DFT results

- P2 Ru3 Ti2 (R3m): GGA-PBEsol elastic constant C$_{13}$ 174.9 GPa, elastic constant C$_{33}$ 323.5 GPa, elastic constant C$_{44}$ 77.77 GPa, VRH Poisson's ratio 0.335, polycrystalline longitudinal sound velocity 6.630 km/s, transverse acoustic velocity v$_{T}$ in polycrystalline form 3.304 km/s
- Fr2SnCl4 (I4/mmm): HISS elastic constant C$_{13}$ 9.40 GPa, elastic constant C$_{33}$ 33.41 GPa, elastic constant C$_{44}$ 4.59 GPa, VRH Poisson's ratio 0.322, polycrystalline longitudinal sound velocity 2.531 km/s, transverse acoustic velocity v$_{T}$ in polycrystalline form 1.298 km/s
- F6 Sb1 Tl1 (R$\bar{3}$): HSE elastic constant C$_{13}$ 3.92 GPa, elastic constant C$_{33}$ 6.98 GPa, elastic constant C$_{44}$ 6.26 GPa, VRH Poisson's ratio 0.215, polycrystalline longitudinal sound velocity 1.533 km/s, transverse acoustic velocity v$_{T}$ in polycrystalline form 0.923 km/s
- Au1 Sr1 (R$\bar{3}$m): HSE elastic constant C$_{13}$ 9.76 GPa, elastic constant C$_{33}$ 22.54 GPa, elastic constant C$_{44}$ 6.33 GPa, VRH Poisson's ratio 0.341, polycrystalline longitudinal sound velocity 2.361 km/s, transverse acoustic velocity v$_{T}$ in polycrystalline form 1.161 km/s